Simulation summary

| crystal | system | functional | remark | transition level below conduction band (+1/-1) [eV] |
|---|---|---|---|---|
| F on O's site in amorphous In-Ga oxide (In:Ga = 2:1) | at an O site originally bonded to Ga at 1.90 Å, In at 2.03 Å, In at 2.18 Å | HISS | a learned potential made the glass; not checked against measurements; one site in one model; includes a lasting rearrangement of the glass | -0.65 |